Computed values

Calculations on the complex formed by fluorine at an interstitial site and a substitutional tin atom in diamond cubic Si (charge 0, spin 1/2, about Cs symmetry, nucleus: Si with 4 Si at 2.36 Å, 4.45 Å from the atom with the most spin, mean of 3 alike) with r2SCAN on HSE06 geometries (remark: this charge is never the stable one; probably depends on the cell's size) yield a net spin on the atom (in its Voronoi cell) of 0.005 electrons.